First-principles data

Ca3Sc8In3S16 [P63/mmc] was studied in r2SCAN+rVV10, where its volume equals 22 Å^3/atom.
Within HSE06, LiAlSi2N4 [#7] is found to have a volume of 10 Å^3/atom.
Within r2SCAN, Aurivillius-phase BaBi4Ti4O15 [#36] is found to have a volume of 13 Å^3/atom.
Within r2SCAN, strontium platinum titanium oxide (Sr3PtTi2O9) [#12] is found to have a volume of 12 Å^3/atom.
lithium calcium zirconium fluoride (Li2CaZrF8) [#82] was studied in HSEsol, where its volume equals 11 Å^3/atom.
titanium gold nitride (Ti4Au4N3) [#187] was studied in r2SCAN, where its volume equals 13 Å^3/atom.
copper titanium oxide (Cu4Ti3O8) [#166] was studied in r2SCAN, where its volume equals 12 Å^3/atom.
Within r2SCAN, Li3CoSn2O8 [P-1] is found to have a volume of 11 Å^3/atom.